## cubic Os<sub>4</sub>Nd<sub>3</sub>Ge<sub>13</sub> (space group Pm-3n)
DFT-r2SCAN results
remark: metallic, and in good metals electrons carry most of the heat
bulk over shear modulus: 1.82
longitudinal sound speed: 4.80 km/s
transverse sound speed: 2.71 km/s
mean sound speed: 3.01 km/s
Debye temperature: 336 K
minimum lattice thermal conductivity: 0.80 W/(m K)

## Mg5Au (space group Cmcm)
DFT-r2SCAN results
remark: metallic, and in good metals electrons carry most of the heat
bulk over shear modulus: 2.13
longitudinal sound speed: 4.23 km/s
transverse sound speed: 2.27 km/s
mean sound speed: 2.54 km/s
Debye temperature: 273 K
minimum lattice thermal conductivity: 0.64 W/(m K)

## NaPO3 (space group P-1)
DFT-r2SCAN results
bulk over shear modulus: 1.76
longitudinal sound speed: 5.65 km/s
transverse sound speed: 3.21 km/s
mean sound speed: 3.57 km/s
Debye temperature: 457 K
minimum lattice thermal conductivity: 1.2 W/(m K)

## triclinic MgV<sub>4</sub>O<sub>20</sub>P<sub>4</sub> (space group P-1)
r2SCAN+U results
bulk over shear modulus: 1.52
longitudinal sound speed: 7.69 km/s
transverse sound speed: 4.55 km/s
mean sound speed: 5.04 km/s
Debye temperature: 668 K
minimum lattice thermal conductivity: 1.9 W/(m K)

## tetragonal In<sub>2</sub>CdGeAs<sub>4</sub> (space group I-42m)
r2SCAN+rVV10 results
bulk over shear modulus: 2.09
longitudinal sound speed: 4.26 km/s
transverse sound speed: 2.30 km/s
mean sound speed: 2.57 km/s
Debye temperature: 257 K
minimum lattice thermal conductivity: 0.55 W/(m K)

## monoclinic MnMg<sub>3</sub>S<sub>4</sub> (space group P2/c)
DFT-r2SCAN results
bulk over shear modulus: 1.49
longitudinal sound speed: 7.12 km/s
transverse sound speed: 4.24 km/s
mean sound speed: 4.69 km/s
Debye temperature: 537 K
minimum lattice thermal conductivity: 1.3 W/(m K)

## tetragonal Ni<sub>9</sub>MoSc<sub>2</sub> (space group P4/mmm)
DFT-r2SCAN results
remark: metallic, and in good metals electrons carry most of the heat
bulk over shear modulus: 2.03
longitudinal sound speed: 6.13 km/s
transverse sound speed: 3.34 km/s
mean sound speed: 3.73 km/s
Debye temperature: 483 K
minimum lattice thermal conductivity: 1.4 W/(m K)

## rhombohedral Fe<sub>8</sub>Nb<sub>3</sub>Zr (space group R3m)
DFT-r2SCAN results
remark: metallic, and in good metals electrons carry most of the heat
bulk over shear modulus: 1.76
longitudinal sound speed: 5.90 km/s
transverse sound speed: 3.35 km/s
mean sound speed: 3.73 km/s
Debye temperature: 461 K
minimum lattice thermal conductivity: 1.2 W/(m K)

## pseudolyonsite (V<sub>2</sub>Cu<sub>3</sub>O<sub>8</sub>)
DFT-r2SCAN results
bulk over shear modulus: 1.81
longitudinal sound speed: 5.45 km/s
transverse sound speed: 3.07 km/s
mean sound speed: 3.42 km/s
Debye temperature: 451 K
minimum lattice thermal conductivity: 1.3 W/(m K)

## monoclinic AuY<sub>6</sub>S<sub>5</sub> (space group C2/m)
DFT-r2SCAN results
remark: metallic, and in good metals electrons carry most of the heat
bulk over shear modulus: 1.72
longitudinal sound speed: 5.24 km/s
transverse sound speed: 3.00 km/s
mean sound speed: 3.33 km/s
Debye temperature: 354 K
minimum lattice thermal conductivity: 0.80 W/(m K)

## MoNi4Pt3 (space group I4/mmm)
DFT-r2SCAN results
remark: metallic, and in good metals electrons carry most of the heat
bulk over shear modulus: 2.62
longitudinal sound speed: 5.00 km/s
transverse sound speed: 2.52 km/s
mean sound speed: 2.82 km/s
Debye temperature: 358 K
minimum lattice thermal conductivity: 1.0 W/(m K)

## orthorhombic PdRuV (space group Cmc2<sub>1</sub>)
DFT-r2SCAN results
remark: metallic, and in good metals electrons carry most of the heat
bulk over shear modulus: 2.81
longitudinal sound speed: 5.75 km/s
transverse sound speed: 2.83 km/s
mean sound speed: 3.17 km/s
Debye temperature: 393 K
minimum lattice thermal conductivity: 1.1 W/(m K)